First-principles data

tetragonal HZO (HfZrO₄) (space group #115), [001], [110] shear strain component = +2.25% by PBEsol -> frequency of the lowest Γ-point optical mode (negative values denote imaginary frequencies) 99.79 cm⁻¹, orientationally averaged electronic relative permittivity ε_r,∞ 5.360, directionally averaged long-wavelength refractive index 2.315
hexagonal ThZn₂ (space group #191), [11̄00], [112̄0] shear strain component = +1.2% by PBEsol -> frequency of the lowest Γ-point optical mode (negative values denote imaginary frequencies) 111.1 cm⁻¹
ZnS (space group P63mc), on the lattice of ZnSe by PET-MAD-S 1.6+D3(BJ) (machine-learned potential) -> frequency of the lowest Γ-point optical mode (negative values denote imaginary frequencies) 76.52 cm⁻¹
InAlN2 (space group P3m1), +2.25% uniaxial strain along [1-100], other dimensions held by PBEsol -> frequency of the lowest Γ-point optical mode (negative values denote imaginary frequencies) 144.3 cm⁻¹
monoclinic TiPdNi₂Ge₄ (space group #6) by MACE-MPA-0 (machine-learned potential) -> frequency of the lowest Γ-point optical mode (negative values denote imaginary frequencies) 81.47 cm⁻¹
tantalum disulfide (TaS₂), isolated sheet by PET-OMat-S (machine-learned potential) -> frequency of the lowest Γ-point optical mode (negative values denote imaginary frequencies) 227.2 cm⁻¹
anti-CdCl2-type cesium oxide, (0001) in-plane biaxial strain of +1.2% by PBEsol -> frequency of the lowest Γ-point optical mode (negative values denote imaginary frequencies) 49.45 cm⁻¹, orientationally averaged electronic relative permittivity ε_r,∞ 4.542, directionally averaged long-wavelength refractive index 2.131
MgSiO3 (space group C2/m), +0.75% uniaxial strain along [010] by SevenNet-0 (machine-learned potential) -> frequency of the lowest Γ-point optical mode (negative values denote imaginary frequencies) 137.6 cm⁻¹
Nb7Fe6 (space group R-3m) by PET-OMat-S (machine-learned potential) -> frequency of the lowest Γ-point optical mode (negative values denote imaginary frequencies) 72.01 cm⁻¹
SnO2 (space group P3221), on the lattice of TiO2 by rigid-ion Morse (force field) -> frequency of the lowest Γ-point optical mode (negative values denote imaginary frequencies) 107.0 cm⁻¹
wurtzite indium nitride (space group #186), (0001) in-plane biaxial strain of +1.2% by PBEsol -> frequency of the lowest Γ-point optical mode (negative values denote imaginary frequencies) 77.71 cm⁻¹
tetragonal lead titanate, under uniaxial strain of +1.6% in the [001] direction by PBE -> frequency of the lowest Γ-point optical mode (negative values denote imaginary frequencies) 93.62 cm⁻¹, orientationally averaged electronic relative permittivity ε_r,∞ 6.069, directionally averaged long-wavelength refractive index 2.463, Δn (n_e − n_o) -0.055; vs expt.: unstrained PbTiO3 (P4mm): electronic permittivity = 6.25; unstrained PbTiO3 (tetragonal, P4mm): refractive index = 2.75 (at 589 nm)
2H-WSSe, (0001) in-plane biaxial strain of +1% by PET-OMat-S+D3(BJ) (machine-learned potential) -> frequency of the lowest Γ-point optical mode (negative values denote imaginary frequencies) 23.53 cm⁻¹
CuAu-ordered Ga₂PAs, (001) in-plane biaxial strain of -2% by SevenNet-0 (machine-learned potential) -> frequency of the lowest Γ-point optical mode (negative values denote imaginary frequencies) 96.63 cm⁻¹
tetragonal Hf₃SnO₈ (space group #115) by PBEsol -> frequency of the lowest Γ-point optical mode (negative values denote imaginary frequencies) -51.12 cm⁻¹, orientationally averaged electronic relative permittivity ε_r,∞ 5.168, directionally averaged long-wavelength refractive index 2.273, Δn (n_e − n_o) -0.089
LiLaGeP2 (space group Pmmm) by SevenNet-0 (machine-learned potential) -> frequency of the lowest Γ-point optical mode (negative values denote imaginary frequencies) -105.5 cm⁻¹
trigonal CdBeSSe (space group #156) by vdW-DF-cx (remark: doubtful) -> frequency of the lowest Γ-point optical mode (negative values denote imaginary frequencies) 60.33 cm⁻¹
MgCdCl₄, isolated sheet, uniaxial strain ε_yy = +2%, y in-plane and ⊥ shortest lattice vector by PBEsol -> frequency of the lowest Γ-point optical mode (negative values denote imaginary frequencies) 69.40 cm⁻¹
fluorite PrO2 (space group Fm-3m), at 4 GPa by PET-OMat-S (machine-learned potential) -> frequency of the lowest Γ-point optical mode (negative values denote imaginary frequencies) 239.0 cm⁻¹
rhombohedral InCu₃O₂ (space group #166), pressurized to 10 GPa by PBEsol -> frequency of the lowest Γ-point optical mode (negative values denote imaginary frequencies) 62.75 cm⁻¹
tetragonal CdPbS₂ (space group #115) by BLYP -> frequency of the lowest Γ-point optical mode (negative values denote imaginary frequencies) 47.19 cm⁻¹
gallium nitride (GaN), isolated sheet by PET-OMat-S (machine-learned potential) -> frequency of the lowest Γ-point optical mode (negative values denote imaginary frequencies) 281.7 cm⁻¹
trigonal GaSbCl₃I₃ (space group #143) by MACE-MPA-0+D3(BJ) (machine-learned potential) -> frequency of the lowest Γ-point optical mode (negative values denote imaginary frequencies) 40.36 cm⁻¹
tetragonal NaZnAs (space group #129) by LDA -> frequency of the lowest Γ-point optical mode (negative values denote imaginary frequencies) 73.43 cm⁻¹
monoclinic InAlO₃ (space group #8) by SevenNet-l3i5 (machine-learned potential) -> frequency of the lowest Γ-point optical mode (negative values denote imaginary frequencies) 51.08 cm⁻¹
A15 Zr₃Au (space group #223) by SevenNet-0 (machine-learned potential) -> frequency of the lowest Γ-point optical mode (negative values denote imaginary frequencies) 64.79 cm⁻¹
trigonal HgZnSeTe (space group #156) by Stillinger-Weber (force field) -> frequency of the lowest Γ-point optical mode (negative values denote imaginary frequencies) 57.67 cm⁻¹
triclinic Sc₈InGaAl₂N₁₂ (space group #2), (001) in-plane biaxial strain of -4.5% by PBE -> frequency of the lowest Γ-point optical mode (negative values denote imaginary frequencies) 135.2 cm⁻¹
trigonal InGa₂PAs₂ (space group #156), under uniaxial strain of +3% in the [112̄0] direction by GFN1-xTB (tight binding) -> frequency of the lowest Γ-point optical mode (negative values denote imaginary frequencies) 31.36 cm⁻¹
rhombohedral Al₂AsSb (space group #160) by CHGNet 0.3.0 (machine-learned potential) -> frequency of the lowest Γ-point optical mode (negative values denote imaginary frequencies) 39.34 cm⁻¹
trigonal In₄TeSeS₂ (space group #156) by PBE+D3(BJ) -> frequency of the lowest Γ-point optical mode (negative values denote imaginary frequencies) 19.79 cm⁻¹
monoclinic Bi₇As₃ (space group #8) by LDA -> frequency of the lowest Γ-point optical mode (negative values denote imaginary frequencies) 29.82 cm⁻¹